Calculated properties

At the SevenNet-l3i5 (machine-learned potential) level, ordered Na0.5Li0.5MnS2 (Pmm2, #25) ((001)-plane biaxial strain: +1%) (remark: not the ground state) shows a volume per atom of 18.0 A^3/atom.
At the PBEsol level, LuO4Ta (P-4m2, #115) (pressurized to 6 GPa) shows a lowest optical-branch frequency at the BZ center (negative for an imaginary mode) of -123.3 cm⁻¹.
According to PBE+D3(BJ), BiCl16Nb2Sb (C2, #5) (ε_[010] = +2%, uniaxial) has an E_strain of 0.246 meV atom⁻¹ and an applied uniaxial stress (σ > 0 for tension) of 0.200 GPa.
At the optB88-vdW level, NbMoN2 (Pmm2) (-2.4% biaxial strain in the (001) plane) shows a volume per atom of 10.3 A^3/atom.